Relaxed structures from a DFT study of the recoil ejection of S from the surface of initially bare Cu(111), then modified (added S: 18.2 per nm²)

They can include metastable forms, forms that only their symmetry keeps from distorting, and reference structures, such as a clean host or a free molecule. Many lattices were held, and may come from another functional. Learned potentials proposed many of the starting structures, and made any amorphous part.

A slab (60 Cu and 12 S atoms), relaxed in r2SCAN with the first 24 atoms held:
72
Lattice="8.7209 0 0 -4.3605 7.5525 0 0 0 27" pbc="T T F"
Cu 2.907 0 2
Cu 7.267 0 2
Cu 0.727 1.259 2
Cu 5.087 1.259 2
Cu -1.454 2.518 2
Cu 2.907 2.518 2
Cu 0.727 3.776 2
Cu 5.087 3.776 2
Cu -1.454 5.035 2
Cu 2.907 5.035 2
Cu -3.634 6.294 2
Cu 0.727 6.294 2
Cu 1.454 0 4.056
Cu 5.814 0 4.056
Cu -0.727 1.259 4.056
Cu 3.634 1.259 4.056
Cu 1.453 2.518 4.056
Cu 5.814 2.518 4.056
Cu -0.727 3.776 4.056
Cu 3.634 3.776 4.056
Cu -2.907 5.035 4.056
Cu 1.453 5.035 4.056
Cu -0.727 6.294 4.056
Cu 3.634 6.294 4.056
Cu -0.001 0.003 6.1
Cu 6.52 1.257 6.126
Cu -0.012 2.498 6.077
Cu 2.178 3.769 6.146
Cu 6.484 3.758 6.116
Cu 4.331 5.021 6.134
Cu -0.047 5.072 6.06
Cu -2.194 6.297 6.118
Cu 2.209 6.293 6.127
Cu -0.002 7.552 6.101
Cu 2.193 1.234 6.171
Cu 4.344 2.513 6.168
S 0.464 3.906 7.969
Cu 0.758 6.233 8.142
Cu -3.63 6.294 8.122
Cu 0.79 1.224 8.2
Cu 5.097 1.266 8.198
Cu 7.247 2.516 8.203
Cu 5.082 3.743 8.241
Cu -1.51 5.045 8.225
Cu 2.911 7.532 8.211
Cu 2.945 0.003 8.279
Cu 2.91 2.5 8.25
Cu 2.927 5.038 8.319
S -0.629 1.342 9.986
S 0.348 7.442 9.965
S -2.866 5.222 10.092
S 2.912 3.573 10.232
Cu 4.06 6.673 10.332
Cu 1.67 5.581 10.536
Cu 1.504 1.827 10.553
Cu 5.009 3.39 11.112
Cu -1.457 6.71 11.187
S -0.048 4.621 11.943
S 3.171 6.509 12.407
S 2.04 0.793 12.457
S 5.285 1.841 12.61
Cu 1.783 4.968 13.153
Cu -1.52 5.356 13.349
Cu 7.193 0.851 13.445
Cu 3.366 2.332 13.524
Cu -3.58 6.836 13.465
Cu 0.124 3.363 13.867
Cu 5.858 3.317 14.144
Cu 3.856 4.879 14.336
S 2.173 3.57 14.892
S -1.168 2.15 15.099
S -2.869 5.416 15.083
